Calculated properties

With a mean-field microkinetic model on r²SCAN+rVV10//rev-vdW-DF2 (worse than guessing on published processes), we obtain for thermal atomic layer deposition of ruthenium from Ru(2,4-dimethylpentadienyl)2 and O3 on the Ru(10-11) surface (doses: 10 Pa for 2 s then 100 Pa for 10 s, with 5 s purges, dmpd: 2,4-dimethylpentadienyl) (remark: this model missed its lab check; the model has no sink for the precursor's carbon, so any that stays limits growth; no sign that the precursor is stable; saturation is unsure, as dense layers rebuild the surface) a maximum deposition temperature within the ALD window, scanned from 50 to 400 °C of 400 °C. With r²SCAN molecular dynamics, we obtain for one impact of a neutral 25 eV Ar atom on α-cristobalite SiO2(101) with 4.9 single silanols per nm², after adding 4.9 HCl per nm² (incident along the normal, aimed at a point 0.1 Å from the highest Si atom, on a line that passes 1.42 Å from Cl 2.3 Å above the top and 0.07 Å from H 0.8 Å above the top, slab at 0 K) (remark: one trajectory, not a mean) a largest depth attained by Ar along the inward normal from the uppermost host atom (negative above it) of -0.11 Å, a minimum projectile–Cl distance along the trajectory of 1.96 Å, a minimum projectile–H distance along the trajectory of 1.76 Å, a minimum projectile–O distance along the trajectory of 1.90 Å and a minimum projectile–Si distance along the trajectory of 2.61 Å. With HISS, we obtain for the iron interstitial in sapphire (Al2O3) (overall spin moment 2 μB when the defect charge is +2, 3 μB when it is +1, metastable arrangement when it is +2) (remark: a lower electronic state was found; from an extrapolated curve; such barriers missed their lab check, and real ones can be far lower) a hole capture barrier Eb (classical, CCD, initial charge state q = +1) of 1.78 eV. Calculations on a single Ni interstitial in amorphous SiOₓ, x = 1.75 (averaged over cells with only the lowest-energy site of each counted) with PBEsol on r²SCAN geometries (remark: not checked against measurements; the glass is a bond-switching model) yield a trap level Et − Ev (0/+) of 0.73 eV and a trap level Et − Ev (-/0) of 3.53 eV. Calculations on a tantalum-for-hafnium substitution complexed with an oxygen self-interstitial in ordered Hf0.5Zr0.5O2 [Pc] (alloy with ordered site occupancies, energetically preferred defect structure taken separately for each charge) with DD-r²SCAN (remark: not checked against measurements) yield a lowest diagonal component of the elastic dipole tensor in its principal axes, for charge state -1 and a Fermi level at the valence band edge (positive if it swells the crystal) of -5.0 eV, a second-largest principal value of the elastic dipole tensor Pij at q = -1 with the Fermi level at the valence band edge (positive sign for expansion) of -1.3 eV and a highest principal component of the elastic dipole tensor, P_max (charge state -1, Fermi level at the valence band maximum, positive for expansion of the host) of 13.8 eV. Calculations on a bismuth-for-selenium substitution in cubic ordered Mg0.125Zn0.875Se [F-43m] (ordered alloy, 16e site, 4 Zn neighbours at a mean 2.47 Å) with DD-RSH-CAM (remark: spin-orbit coupling matters here, and is left out; this method missed its lab check) yield a trap level Et − Ev (+/2+) of 0.55 eV, a trap depth Ec − Et (+/2+) of 2.65 eV, a trap level Et − Ev (0/+) of 1.08 eV, a trap depth Ec − Et (0/+) of 2.12 eV, a trap level Et − Ev (-/0) of 1.67 eV and a trap depth Ec − Et (-/0) of 1.53 eV. Calculations on a surface O atom (bonded to Hf, and to Al of the adsorbate; 0.1 Å above the adsorbate-free surface's top heavy atom) beside the adsorbed product of the step O-H* + O-AlMe(OiPr)* → (O)2Al(OiPr)* + CH4 (earlier: AlMe2(OiPr) monomer binds at O-H and loses Me as CH4) on hydroxylated (-111) face of monoclinic-phase HfO2 bearing 2.3 terminal and 2.3 bridging OH groups per square nanometer (adsorbed at an areal density of 0.76/nm²) with r²SCAN ΔSCF on r²SCAN+rVV10 geometries (remark: its lab check passed, but had no case like this; the product may have lower forms) yield an O 1s binding energy (referenced to the vacuum level of the adsorbate-free surface, calibrated to one measured line) of 534.57 eV, an O 1s BE shift from the substrate signal of -0.63 eV, an initial-state part of BE(O 1s) − BE(substrate O 1s) of -1.11 eV and a final-state contribution to the O 1s core-level shift relative to the substrate peak of 0.48 eV. With DD-PBE0, we obtain for amorphous indium silicon oxide (In:Si = 5:1 in atomic ratio) with interstitial hydrogen (averaged across sites) (remark: a learned potential made the glass; leaves out levels buried in the valence band, so may be too shallow) a position of the filled H Kohn–Sham state relative to the CBM at charge -1 of -2.88 eV. With LAK on r²SCAN geometries, we obtain for crystalline ZnSe (F-43m) containing 6.25 Sb_Se impurities per hundred Se sites (1.4×10²¹ cm⁻³) (neutral dopants on a regular lattice, r2SCAN cell of the dopant-free crystal, SOC off) (remark: not checked against measurements; its carriers are neither clearly free nor bound; the valence band edge is ill-defined) a calculated average majority-spin Sb p-level energy in the gap above the valence-band edge of 0.15 eV, a calculated bottom of the majority-spin antimony p level in the gap above the valence band edge of -0.09 eV, a calculated top of the majority-spin Sb p level in the gap above the valence band edge of 0.44 eV, an in-gap Sb p-level filling (majority spin) of 97 % and a share on Sb of the majority-spin Sb p level in the gap of 39 %. Calculations on an In atom (neighbours O at 2.09, 2.15, 2.17 and 2.19 Å; nearest metal Zn at 2.97 Å; 2.38 Å from the defect) at an O vacancy holding one H (charge 0; as H on metal; the missing O was bonded to 1 In, 1 Ga and 2 Zn; nearest metals Ga at 1.8 Å, Zn at 1.9 Å, Zn at 2.2 Å, In at 2.4 Å and Zn at 3.4 Å) in amorphous InGaZnO4 cooled from the melt at 270 K/ps with HSE06 on r²SCAN geometries (remark: not checked against measurements; a learned potential made the glass; it may ionize in a larger cell; this method's Ga and In couplings were 30 to 70% too small in two measured radicals; the isotropic part lacks core polarization; this form is never the stable one in HSE06) yield a ¹¹⁵In Fermi contact hyperfine coupling of 1475 MHz, a ¹¹⁵In hyperfine coupling tensor principal component (smallest in magnitude) of 1431 MHz, a principal value of A(¹¹⁵In) with the second-largest magnitude of 1434 MHz and a ¹¹⁵In hyperfine coupling tensor principal component (largest in magnitude) of 1560 MHz. With TASK on r²SCAN geometries, we obtain for cubic BN (F-43m) with Si/(Si+N) = 6.25% (5.3×10²¹ cm⁻³) (periodically repeated neutral impurity with -43m point symmetry, at the pure host's r2SCAN lattice constants, SOC not included) (remark: not checked against measurements; another form is close in energy, and other methods may prefer it; its carriers are neither clearly free nor bound) a CBM energy of the doped crystal relative to the pristine CBM, after alignment at the host cores of 0.004 eV, a retained spectral weight at the conduction band minimum (CBM) of 95 %, a Si-projected weight of the conduction-band edge of 8.4 % and a difference in conduction band edge energy between spin channels (minority minus majority) of 0.086 eV. With DFT-HSE06, we obtain for a missing Ga atom near the Al2O3/Ga-terminated GaAs(001) interface (d = 0.8 Å from interface 1 on the GaAs side, upper GaAs (001) face with cation termination contacting Al2O3, 2×As + 2×O coordination) (remark: one site in one model; one charge is only metastable; this method missed its lab check; includes rebonding) a vertical CTL from q = 0 to q = -1 with respect to the GaAs VBM of 0.41 eV, a lattice relaxation energy following the vertical 0 → -1 transition of 0.49 eV and a mass-weighted distortion ΔQ (0/-1) of 5.2 amu^½ Å.